At the harmonic transition-state theory on RPBE//rev-vdW-DF2 level, the elementary step Mo(PF₃)₆* → Mo(PF₃)₅* + PF₃* over the Si termination of hexagonal MoSi₂(101̄1) shows a log10 of the reaction probability per gas-surface collision at 300 °C of -20.5.
At the level of a mean-field microkinetic model on rev-vdW-DF2 (worse than guessing on published processes), thermal ALD of ZrAl₃ on Al-terminated D023 ZrAl₃(110) by sequential exposure to ZrI₄, Al(CH₃)₃ and H₂ (doses: 10 Pa for 2 s then 100 Pa for 10 s then 100 Pa for 10 s, with 5 s purges) (remark: this model missed its lab check; saturation is unsure, as dense layers rebuild the surface; self-limited growth, off the film's composition, with solid ZrC favoured; not yet steady) shows a net Al loading per cycle at T = 100 °C of 0.15 atoms/nm² and a net Zr loading per cycle at T = 100 °C of 0.19 atoms/nm².
At the harmonic transition-state theory on optB88-vdW//rev-vdW-DF2 level, Al(CH₃)₂Cl* → Al(CH₃)₂* + Cl* on Al/Co-terminated CoAl(110) with 3.3 preadsorbed CH₂CHCH₂ per nm² (0.91 nm² cell) (remark: the same calculation in rev-vdW-DF2 missed its lab check on clean surfaces' barriers; the barrier may be too high, as the path starts above the reactants' lowest state; the layer rearranges into a higher form than its reference, and a lower one may exist; no saddle, and the path may rise further; may be too fast, as any rise to the separated fragments isn't counted) shows a log10 of the rate constant of the forward reaction in s⁻¹ at 200 °C of 6.6, a log10 of the rate constant of the forward reaction in s⁻¹ at 300 °C of 7.6, a log10 of the rate constant of the forward reaction in s⁻¹ at 400 °C of 8.3 and a common logarithm of the reaction probability per surface collision from the gas phase at 300 °C, layer blocking not included of 0.0.
At the DFT-r2SCAN level, the Fe-Be pair (Fe_Ga–Beᵢ) in wurtzite GaN (No. 186) (charge +1, Cs symmetry, local vibrational mode: the 7th highest of 7, in a phonon gap) (remark: its lab check passed, but had no case like this) shows a Δω_harm (¹⁴N → ¹⁵N at an N site 1.79 Å from the defect Be) of -5.9 cm^-1.
According to HISS, substitutional Rh on the Hf site (Rh_Hf) in HfZrO₄ (No. 7) (net spin 1 μB at charge -4 and 0 μB at charge -5, in a metastable form at charge -5) (remark: it has rearranged away from the named sites; one charge is never the lowest (negative U); such barriers missed their lab check, and real ones can be far lower) has a classical thermal barrier for electron capture from the 1D configuration-coordinate model, starting charge state -4 of 0.11 eV and an electron capture barrier from Marcus theory (initial charge state -4) of 0.11 eV.
At the DFT-r2SCAN level, the Hf-O pair (Hf_In–Oᵢ) in InGaZnO₄ (No. 10) (with its cations ordered, on the In site with 6 O neighbours at a mean 2.19 Å, net spin 1 μB at charge +2 and 0 μB at charge +1) (remark: one charge would lose its carrier to a band; this method missed its lab check) shows a (2+/+) double donor level above the valence band of -0.36 eV and a (2+/+) double donor level below the conduction band of 2.15 eV.
At the HSE06 on r2SCAN geometries level, an In atom (bonded to 6 O; 3.61 Å from the defect) at an O vacancy holding one H (charge +1; as H on metal; the missing O was bonded to 4 In; nearest metals In at 2.0 Å, In at 2.3 Å, In at 2.4 Å, In at 2.5 Å and In at 3.3 Å) in amorphous In-Ga oxide (In:Ga = 2:1) (remark: such values missed their lab check, which had only other elements; a learned potential made the glass; includes a lasting rearrangement of the glass) shows a ¹¹⁵In quadrupolar coupling constant C_Q of -164 MHz.
According to r2SCAN ΔSCF on r2SCAN+rVV10 geometries, a C atom (bonded to 2 C and F) of intact adsorbed hexafluorobutadiene on bare m-HfO₂(001) surface (coverage 0.95 per nm²) (remark: not checked against measurements; the surface is metastable, as it has a lower form; at best metastable, as a reacted form is lower; a bond of the surface opens) has a core-level shift of C 1s relative to C bonded to 2 C and F in gaseous C₄F₆ of -1.33 eV, an initial-state part of the C 1s shift (relative to C bonded to 2 C and F in gaseous C4F6) of 0.07 eV and a final-state (screening) part of the C 1s shift (relative to C bonded to 2 C and F in gaseous C4F6) of -1.40 eV.
At the DFT-HSE06 level, interstitial H near the interface of orthorhombic Hf0.5Zr0.5O2(100) on amorphous Al2O3 (0.1 Å into the amorphous Al2O3 from interface 1, bonded to 1 O at charge +1, bonded to 2 Al at charge -1) (remark: one site in one model) shows a total spin moment in charge state +1 of 0.00 μ_B, a H–O bond length, the shortest bond of the H atom, in charge state +1 of 0.981 Å and an intrinsic atomic orbital (IAO) partial charge of H in charge state +1 of 0.38 e.
According to LAK on r2SCAN geometries, an O atom (of a hydroxyl; neighbours Ga at 2.04 Å (which has 5 O), In at 2.22 Å (6 O), In at 2.41 Å (6 O); H at 0.972 Å; 0.97 Å from the defect) at interstitial H (charge +1; as a hydroxyl; nearest metals Ga at 2.5 Å, In at 2.6 Å, In at 2.8 Å, In at 3.1 Å and In at 3.3 Å) in a-InGaZnO (In:Ga:Zn = 3:2:1) (remark: such values missed their lab check; a learned potential made the glass) has a C_Q (e²qQ/h) of ¹⁷O of -6.95 MHz and a quadrupolar asymmetry parameter η_Q of 0.47.
According to PBEsol ΔSCF on r2SCAN+rVV10 geometries, a C atom (bonded to H and 2 C, and to Si of the surface; one of 2 alike) of intact adsorbed CoCp(CO)2 on bare (010) surface of NiSi (space group Pnma, b < a and b < c) (coverage 0.89 per nm²) (remark: its lab check passed, but had no case like this; the thin slab distorts; the surface is metastable, as it has a lower form; partly dissociated, with a bond stretched by over 18%) has a C 1s core-level binding energy (CLBE, Fermi-level reference, aligned to one measured peak) of 283.98 eV.
According to scalar-relativistic CCSD(T), a free pair of neutral osmium and mercury atoms (lowest electronic state found, spin-unrestricted) (remark: less sure, as one determinant describes the pair poorly; unlike r2SCAN's) has an excess of α over β electrons at an interatomic distance of 2 Å of 2.